Simulation summary

[hybrid DFT (HSE06)] CuGe2P3 (No. 9): computed least direct gap = 1.09 eV; vs experiment: CuGe2P3 (E1, F-43m): optical gap 0.9 eV (powder, 300 K, diffuse reflection)
[DFT (r2SCAN)] Hf3Ge2SiO12 (C2/c): shear modulus = 107 GPa, Young's modulus = 279 GPa
[r²SCAN+U] Ni16CoSi7O32 (Cm): largest atomic moment = 2.91 μB, magnetisation = 0.00 T, lead of parallel spins over the best other order = -26 meV per magnetic atom
[r²SCAN+rVV10] Ge(SO3)(SeO3) (No. 198): bulk modulus = 73 GPa